DFT results

cubic nickel monoaluminide (#221), one I atom captured by the Al monovacancy | r2SCAN+rVV10 on rescaled r2SCAN geometries (remark: not checked against measurements; the lowest interstitial has a host atom off its site, which may take a high barrier to reach; the small cell strains the interstitial, raising its energy; the lone vacancy reconstructs, with one Ni atom moved from its own site to a site of Al) | log10 of the vacancies per host atom needed to trap half of the I (100 °C): -93.9 | log10 of the vacancies per host atom needed to trap half of the I (400 °C): -51.0 | log10 of the vacancies per host atom needed to trap half of the I (800 °C): -31.0
cubic aluminum (#225), I at a vacancy trap site | r2SCAN+rVV10 on rescaled r2SCAN geometries (remark: not checked against measurements; the small cell strains the interstitial, raising its energy) | log10 of the vacancies per host atom needed to trap half of the I (100 °C): -54.8 | log10 of the vacancies per host atom needed to trap half of the I (400 °C): -29.9 | log10 of the vacancies per host atom needed to trap half of the I (800 °C): -18.3